Computed values

DFT (LDA) run on rock-salt InN, (110)-oriented surface, d_slab = 6.7 Å finished: density of states within about 0.2 eV of the Fermi level = 0.199 states/eV per atom